First-principles data

InAl₃P₃Sb in Pm, No. 6 by r2SCAN meta-GGA => mean electron mass 0.31 electron masses
W₃SnS₄Se₄ in Pm, No. 6 by r²SCAN+D3(BJ) => lattice constant a 5.969 Å, lattice constant b 3.303 Å, lattice constant c 12.61 Å
Cu2SiSeTe2 in Cmc21, (110) surface, 12.1 Å film by DFT (PBEsol) => surface energy 0.29 J/m²
BaCuBSe₃ in C2/m, No. 12, (001) surface plane, 7.1 Å thick layer by HISS+SOC => ionization potential 5.12 eV
ZrNb₂Mo₂, (001) surface slab, film thickness ~9 Å, plane indexed on the ordered lattice, W replacing the outermost Mo atoms by HSE06 hybrid DFT => computed band gap 0.00 eV
hexagonal SrNiO₃ by DFT (PBEsol) (remark: doubtful: the cell is unstable against strain in DFT) => elastic constant C11 185.3 GPa, elastic constant C12 63.56 GPa, elastic constant C13 43.01 GPa, elastic constant C33 265.6 GPa, elastic constant C44 -18.73 GPa
Ir₃Rh₅ in P4/mmm, No. 123, (110) surface plane, 7.6 Å thick layer by HSE06 hybrid DFT => computed band gap 0.00 eV
Zr₂Pt₃Se₁₀ in P3̄m1, No. 164, substitutional Sb on the Se site (Sb_Se) (site 4 of 5), site fraction 1/30 by TM (remark: doubtful: it includes the strain energy of another functional's geometry) => substitution energy 2.14 eV
LaB₂C in R3̄m, No. 166 by HSE06 hybrid DFT (remark: doubtful: it includes the strain energy of another functional's geometry) => energy of formation -0.47 eV per atom
LiLa₂FeO₆ in R3̄, No. 148, substitutional Sc on the Fe site (Sc_Fe), site fraction 1/4 by r2SCAN meta-GGA (remark: not the ground state) => lattice constant a 5.526 Å, lattice constant c 13.14 Å, mean distance from the doped site to its 6 nearest neighbours 2.034 Å, change in volume per atom 3.310 %
Sr6PtBi2 in P-62m, neutral Pt-on-Bi antisite, 27-atom cell by rMS-RPBEl => density of states within about 0.4 eV of the Fermi level 0.594 states/eV per atom
Rh₂Pt in Pnma, No. 62, (100) surface plane, 5.4 Å thick layer by r²SCAN+SOC => work function 4.95 eV
Na₂PdH₄ in I4/mmm, No. 139, substitutional Fe on the Pd site (Fe_Pd), site fraction 1/4 by r²SCAN+rVV10 => substitution energy 2.00 eV
Nb₂Ni₉Cu in P4/mmm, No. 123, substitutional W on the Nb site (W_Nb), site fraction 1/8 by DFT (PBEsol) => substitution energy 0.83 eV
Ca₃Ag₂Al₉ in C2/m, No. 12, substitutional Hg on the Al site (Hg_Al) (8-fold site), site fraction 1/18 by MS-PBEl (remark: doubtful: it includes the strain energy of another functional's geometry) => substitution energy -0.32 eV
Sr₂RuZnO₆ in C2/m, No. 12, substitutional Al on the Zn site (Al_Zn), site fraction 1/4 by DFT-LDA => density of states within about 0.4 eV of the Fermi level 0.432 states/eV per atom, spin polarisation near the Fermi level 32.77 %, net spin moment of the cell 8.05 μB, largest spin moment on one atom 1.179 μB